First-principles data

We ran LAK on r2SCAN geometries on an O atom (bonded to 2 In and 1 Ga; 3.12 Å from the defect) at an O vacancy (charge 0; the missing O was bonded to 1 In and 2 Ga; nearest metals Ga at 1.5 Å, In at 1.6 Å, Ga at 2.6 Å, Ga at 3.3 Å and In at 3.4 Å) in amorphous InGaO_x (In/Ga = 1/1) (remark: such values missed their lab check; a learned potential made the glass) and found that its quadrupole coupling C_Q of ¹⁷O is 4.68 MHz. When a rearranged form of amorphous SiO2 with free OH, after adsorbing 5.5 HCl per nm² (1.45 nm² cell) is calculated with r2SCAN+rVV10 (remark: a rebuilt layer, which a real surface needn't reach; from a provisional projection; one patch of a glass that a learned potential made), the mean Cl-Si ICOHP (added Cl bonded to 1 Si) is -8.35 eV and the mean Cl-Si bond order ICOBI (added Cl bonded to 1 Si) is 0.93. We ran binary-encounter-Bethe (BEB) theory on G0W0 levels//ωB97X-D3(BJ) on gaseous SbFBr2 (name: dibromofluoroantimony) (remark: not checked against measurements) and found that its electron-impact ionization rate coefficient (Maxwellian electrons, kT = 2 eV) is 3.7e-16 m³/s, its electron-impact ionization rate coefficient (Maxwellian electrons, kT = 3 eV) is 3.2e-15 m³/s, its electron-impact ionization rate coefficient (Maxwellian electrons, kT = 5 eV) is 2.1e-14 m³/s and its electron-impact ionization rate coefficient (Maxwellian electrons, kT = 10 eV) is 1e-13 m³/s. We ran DFT-r2SCAN on an O atom (bonded to 3 In and 1 Zn; 3.24 Å from the defect) at an O vacancy (charge +2; the missing O was bonded to 1 In and 3 Zn; nearest metals Zn at 2.2 Å, Zn at 2.4 Å, Zn at 2.4 Å, In at 2.6 Å and Zn at 3.1 Å) in amorphous InZnO_x (In/Zn = 1/3) (remark: such values missed their lab check; a learned potential made the glass) and found that its quadrupole coupling C_Q of ¹⁷O is -2.04 MHz and its field-gradient asymmetry η is 0.84. We ran r2SCAN+rVV10 on a surface W atom (bonded to 2 O and 10 W, and to C of the adsorbate; 1.1 Å below the adsorbate-free surface's top heavy atom) beside the adsorbed product of the step InMe3 → InMe2* + Me* on W(110) surface with a 1/2 ML (2×1) oxygen overlayer in threefold sites (0.88 nm⁻² coverage) (remark: the product may have lower forms) and found that its shortest bond length W-O is 2.05 Å, its longest bond length W-O is 2.11 Å, its shortest bond length W-W is 2.64 Å, its longest bond length W-W is 3.17 Å and its bond length W-C (to the adsorbate) is 2.47 Å. When a surface Ti atom (bonded to 5 N, and to O and Al of the adsorbate; 0.1 Å below the adsorbate-free surface's top heavy atom) beside the adsorbed product of the step AlMe2(OiPr) → AlMe(OiPr)* + Me* on pristine TiN(100) (0.86 nm⁻² coverage) is calculated with RPBE ΔSCF on r2SCAN+rVV10 geometries (remark: its lab check passed, but had no case like this; the program warned about the relaxation's electronic state; its calibration, in a metal, may not carry over; the product may have lower forms), the core-level Ti 2p3/2 binding energy (from the Fermi level, calibrated to one measured line) is 454.52 eV. When the band of the antisymmetric Si-N stretch of N bonded to Hf and two Si (one mode per cell) at the reacting site before the step N-H* + N-Hf(NH2)3* → (N)2Hf(NH2)2* + NH3 (earlier: HfCl4 binds at N-H and loses Cl as HCl, then NH3 replaces the grafted group's Cl with NH2, releasing HCl (three times)) on (0001)-oriented β-Si3N4 with 6.0 NH2 and 6.0 NH surface species per nm² (in-plane cell area of 1.5 nm²) is calculated with rev-vdW-DF2 (remark: such values missed their lab check in r2SCAN+rVV10), the harmonic wavenumber is 1021 cm-1. We ran r2SCAN+rVV10//rev-vdW-DF2 on the reaction Si3H8* → SiH3SiH2* + SiH3* on Ru/Si-terminated CsCl-type RuSi(110) precovered with 6.2 CO per nm² (in-plane cell area 0.97 nm²) (remark: the same calculation in rev-vdW-DF2 missed its lab check on clean surfaces' barriers; the barrier may be too high, as the path starts above the reactants' lowest state; the saddle has no imaginary mode on a rigid slab; the surface itself rearranges) and found that its reverse activation barrier from the separately adsorbed products is 2.40 eV and its energy of the transition state relative to the gas-phase reactant is -0.36 eV. We ran PBEsol on HSE06 geometries on a vacancy of O next to a vacancy of O in ZrSiO4 (space group I41/amd) (charge +1, spin 1/2, about C2v symmetry, nucleus: O with 1 Si at 1.63 Å and 2 Zr at 2.16 to 2.24 Å, 3.52 Å from the atom with the most spin, mean of 4 alike) and found that its isotropic ¹⁷O hyperfine coupling a is -2.09 MHz, its axial ¹⁷O hyperfine coupling b (A∥ = a + 2b) is -1.48 MHz, its quadrupole coupling eQVzz/h of ¹⁷O is -2.24 MHz and its net spin on the atom (in its Voronoi cell) is 0.018 electrons. When solute Mg atoms in cubic RuTi (space group #221) (Δμ_i ≤ 0 and vacancy E_f ≥ 0 as the only bounds on the rich limits, no limits from other compounds) is calculated with optB86b-vdW on r2SCAN geometries (remark: the same calculation in r2SCAN missed its lab check; this route is in doubt), the equilibrium activation energy of diffusion by Ru vacancies, from its most stable site (Ru-rich) is 9.50 eV and the equilibrium activation energy of diffusion by Ru vacancies, from its most stable site (Ti-rich) is 5.13 eV. When an O atom (bonded to 1 Ga and 2 Zn; 3.88 Å from the defect) at an O vacancy holding one H (charge +1; as H on metal; the missing O was bonded to 1 Ga and 3 Zn; nearest metals Ga at 1.8 Å, Zn at 2.3 Å, Zn at 2.4 Å, Zn at 2.5 Å and Zn at 3.6 Å) in amorphous GaZnO_x (Ga/Zn = 1/2) is calculated with LAK on r2SCAN geometries (remark: such values missed their lab check; a learned potential made the glass), the quadrupole coupling C_Q of ¹⁷O is 5.03 MHz. We ran r2SCAN ΔSCF on HSE06 geometries on a Si atom (bonded to 2 O at 1.61 to 1.89 Å, 1 S at 2.06 Å and 1 Si at 2.35 Å; bonded to the added S; at the Si0.75Ge0.25/SiO2 interface at the channel's upper face) at a Si dangling bond (backed by one Ge, one O and one Si) with added S (charge +1; at the Si0.75Ge0.25/SiO2 interface at the channel's upper face) in a stack of HfO2/SiO2/Si0.75Ge0.25(001) (channel strained to Si) (remark: atoms' shifts narrowly missed their lab check; one small model of the interface; the alloy is an ordered stand-in; the defect has rebonded away from its first site; the frozen core made Si's shifts 12% too large in test molecules) and found that its core-level Si 2p binding-energy shift (relative to the mean line inside the Si0.75Ge0.25 without the defect) is 2.78 eV. When MoO2Cl2* → MoO2Cl* + Cl* on H-precovered, Si-terminated Mo3Si(110) (14.8 H/nm²) (in-plane cell area 1.35 nm²) is calculated with RPBE//rev-vdW-DF2 (remark: the layer rearranges into a higher form than its reference, and a lower one may exist; an adsorbed state may be short-lived), the activation barrier from the adsorbed reactant is 0.31 eV. When C on N's site next to Mg on Al's site in wurtzite AlN (space group P63mc) (charge 0, spin 1, about Cs symmetry, nucleus: Mg with 3 N at 1.99 Å and 1 C at 2.24 Å, part of the defect, 2.24 Å from the atom with the most spin) is calculated with DD-PBE0 on HSE06 geometries (remark: the ground state is unsure; the isotropic part lacks core polarization), the isotropic ²⁵Mg hyperfine coupling a is 0.14 MHz and the axial ²⁵Mg hyperfine coupling b (A∥ = a + 2b) is -1.51 MHz. We ran ωB97M-V/C-PCM//B3LYP-D4 with no outer waters and a literature proton hydration energy on the aqueous equilibrium [CeF3(H2O)4] ⇌ [CeF3(OH)(H2O)2]⁻ + H2O + H⁺ (remark: the same calculation in ωB97M-V/SMD missed its lab check) and found that its pKa at 25 °C is 12.6. When interfacial diffusion of Mg at the Cu(111)/Ti(0001) coincidence interface (4:3 interface supercell, azimuthal rotation 30°, misfit strain of -0.6% and -0.6% taken up by Ti) is calculated with DFT-PBEsol (remark: the same calculation in r2SCAN missed its lab check; an idealized interface), the activation energy including any defect formation (along [-101]) is 1.68 eV and the activation energy including any defect formation (along [1-21]) is 1.68 eV. When an O atom (bonded to 2 In and 1 Ga; 2.92 Å from the defect) at an O vacancy with one H 3.3 Å away (charge -1; as H on metal; the missing O was bonded to 3 In and 1 Zn; the metals nearest to the vacant site are In at 1.7 Å, In at 2.1 Å, In at 2.5 Å, In at 2.7 Å and Zn at 3.7 Å) in amorphous 3:1:2 indium-gallium-zinc oxide is calculated with LAK on r2SCAN geometries (remark: such values missed their lab check; a learned potential made the glass; it may ionize in a larger cell; metals trap two of the electrons, and in HSE06 such forms are almost never as stable as charge +1), the quadrupole coupling C_Q of ¹⁷O is 4.72 MHz. When substitutional Li on the C site (Li_C) in 4H-carborundum (polytype 4H, site C(k), defect charge +1, Li off-site after relaxation, similar to interstitial + adjacent vacancy) is calculated with HSE06 (partly with r2SCAN force constants) + T-matrix (remark: not checked against measurements; the defect's scattering is probably a little low; a charged defect's resonance can depend on the cell's size; from a small supercell, whose images affect the defect strongly), the lowest resonant phonon-scattering frequency (sharp or broad, from the scattering phase shifts) is 5.5 THz. When adsorbed OCHCHCO on Rh(100) is calculated with r2SCAN+rVV10//rev-vdW-DF2 (remark: the same calculation in rev-vdW-DF2 missed its lab check), the adsorption energy (negative if bound) is -3.53 eV and the formation energy (against H2O(g), CH4(g) and H2(g)) is 3.19 eV. We ran PBEsol ΔSCF on r2SCAN geometries on a defect pair of a substitutional Ga dopant and Li in an interstitial position (Ga_Ge–Li_i) in diamond-cubic germanium (at the measured lattice, charge 0, atom: Ga with 4 Ge at 2.39 to 2.48 Å and 1 Li at 2.49 Å, part of the defect) (remark: such values missed their lab check, which had only other elements; one k-point can split like atoms by about 0.3 eV) and found that its core-level Ga 2p binding-energy shift (relative to Ga on Ge's site at charge -1) is 0.37 eV. When the gas-phase abstraction by CH3 from V(N(CH3)2)4, giving V(CH3NCH2)(N(CH3)2)3 + CH4 is calculated with PW6B95-D3(BJ)//ωB97X-D3(BJ) (remark: the same calculation in ωB97M-V missed its lab check on transition metals' reaction enthalpies; a ground state's spin is unsure), the reaction enthalpy at 298 K is -107.4 kJ/mol. We ran PBEsol on r2SCAN geometries on vanadium diffusing by the vacancy mechanism in hexagonal titanium diboride (space group #191) (on the Ti sublattice, in a pair with one Ti vacancy) (remark: the same calculation in r2SCAN missed its lab check; may not be converged with the cell's size) and found that its activation energy of diffusion at a fixed vacancy concentration is 6.12 eV. When Ru_2 cluster on bare TiSi2(001) with the C54 (Strukturbericht) structure (lowest-energy isomer located, incl. any surface reaction) is calculated with DFT-PBEsol (remark: the same calculation in r2SCAN+rVV10 missed its lab check; it reacts with the surface, and a lower structure may well be missing; the thin slab distorts; the surface is metastable, as it has a lower form), the energy per atom relative to the bulk metal is -1.13 eV and the binding energy per atom against free atoms (positive if bound) is 8.90 eV. We ran r2SCAN-D4//ωB97X-D3(BJ) on the gas-phase dissociation LaCl2(OSiMe3) → LaCl2 + OSiMe3 (remark: not checked against measurements) and found that its bond dissociation energy at 0 K is 5.51 eV. When a Ge atom (bonded to 1 O at 1.86 Å, 1 Cl at 2.11 Å and 2 Ge at 2.45 to 2.49 Å; bonded to the added Cl; 0.8 Å into the Ge from the interface) at a Ge dangling bond (backed by two Ge and one O) with added Cl (charge 0; 0.1 Å into the amorphous HfO2 from the interface) in a stack of HfO2 on Ge(001) is calculated with r2SCAN ΔSCF on HSE06 geometries (remark: atoms' shifts narrowly missed their lab check; one small model of the interface), the core-level Ge 2p binding-energy shift (relative to the mean line inside the Ge without the defect) is 1.08 eV. We ran DFT-HSE06 on substitutional Cr on the Sn site (Cr_Sn) in rutile stannic oxide (space group #136) (charge +2, spin 1, about C2v symmetry, nucleus: O with 2 Sn at 2.21 Å and 1 Cr at 2.26 Å, 2.26 Å from the atom with the most spin) and found that its isotropic ¹⁷O hyperfine coupling a is -27.6 MHz, its axial ¹⁷O hyperfine coupling b (A∥ = a + 2b) is -66.8 MHz, its quadrupole coupling eQVzz/h of ¹⁷O is -13.4 MHz, its field-gradient asymmetry η is 0.06, its net spin on the atom (in its Voronoi cell) is 0.923 electrons and its net s spin on the atom (in its PAW sphere) is 0.014 electrons. We ran DFT-r2SCAN on polar orthorhombic (Pca21) HfO2 with Ba on 6.25% of the cation sites and Nb on 12.5% of the cation sites (stress-free, one quasi-random Hf26Nb4Ba2O64 cell, uniform polarization reversal through the tetragonal structure) (remark: the same calculation in r2SCAN+rVV10 missed its lab check; real films switch at far lower fields) and found that its intrinsic coercive field from the path's steepest slope (forward) is 11.1 MV/cm and its intrinsic coercive field from the path's steepest slope (backward) is 12.8 MV/cm. When an H atom (neighbours Zn at 1.68 Å (which has 3 O), In at 2.21 Å (5 O); nearest O at 2.59 and 2.86 Å) at an O vacancy holding one H (charge +1; as H on metal; the missing O was bonded to 2 In and 2 Zn; nearest metals Zn at 1.9 Å, In at 2.2 Å, In at 2.4 Å, Zn at 2.7 Å and Zn at 3.6 Å) in amorphous InZnO_x (In/Zn = 1/5) is calculated with LAK on r2SCAN geometries (remark: such values missed their lab check, which had only other elements; a learned potential made the glass), the quadrupole coupling C_Q of ²H is 0.051 MHz and the field-gradient asymmetry η is 0.31. We ran HSE06 ΔSCF on r2SCAN geometries on an In atom (with a share of the trapped electrons; neighbours O at 2.17, 2.22 and 2.22 Å; nearest metal Zn at 3.07 Å; 1.48 Å from the defect) at an O vacancy with one H 2.6 Å away (charge -1; as H on metal; the missing O was bonded to 2 In and 1 Zn; the metals nearest to the vacant site are In at 1.5 Å, In at 1.9 Å, Zn at 3.3 Å, Zn at 3.4 Å and Zn at 3.5 Å) in InGaZnO4 in a low-density amorphous state at 5.53 g/cm³ (remark: not checked against measurements; a learned potential made the glass; the structure isn't a minimum in HSE06; metals trap two of the electrons, and in HSE06 such forms are almost never as stable as charge +1; without the cell's charged background, about 0.2 eV higher per unit of positive charge) and found that its core-level In 3d binding-energy shift (relative to its element's mean in the defect-free film) is -0.07 eV. We ran RPBE-D3//r2SCAN+rVV10 on NO adsorbed on Si0.5Ge0.5(100) with OH on the Si and H on the Ge of each dimer, on alternate sides of the row (coverage 0.82 per nm², reacted: its N on 1 Ge and 1 Si, inserted into a surface bond, and in the surface 1 Ge-Si bond opened) (remark: not checked against measurements; one random arrangement of the alloy; other products may be lower) and found that its reactive adsorption energy from the gas (negative if exothermic) is -1.17 eV. When an In atom (bonded to 5 O; to 6 O without the defect; 2.81 Å from the defect) at an O vacancy (charge 0; the missing O was bonded to 4 In; nearest metals In at 2.0 Å, In at 2.1 Å, In at 2.3 Å, In at 2.8 Å and In at 3.4 Å) in amorphous In2O3 is calculated with DFT-r2SCAN (remark: such values missed their lab check, which had only other elements; a learned potential made the glass; the structure isn't a minimum in HSE06; it may ionize in a larger cell; the sign means little, as η is near 1), the quadrupole coupling C_Q of ¹¹⁵In is 52 MHz and the field-gradient asymmetry η is 0.90. When the aqueous cleavage of the Al-O bond of AlF2(H2O)-OAl(OH)2(H2O) (a cluster model of Al2O3) by HCl (3 further explicit waters, etchant at 1 mol/L, its parts already together, a path on which the metal first binds the new group) is calculated with PBE0-D3(BJ)/SMD//B3LYP-D4 (remark: this method missed its lab check; includes the metal's uptake of water; the metal may hold too few waters; forms with a further bridge, which can be much lower, were left out), the Gibbs energy of the first transition state relative to the separated reactants (Al-Cl forms, 25 °C) is -14.1 kJ/mol, the Gibbs energy of the intermediate relative to the separated reactants (with the bond whole and a new group other than water on the metal, 25 °C) is -24.6 kJ/mol and the Gibbs energy of the product complex relative to the separated reactants (25 °C) is -18.3 kJ/mol.